Computed values

When Cs2Ti3O7 in P-421m is calculated with DFT-r2SCAN, the formation energy from the elements is -2.98 eV/atom.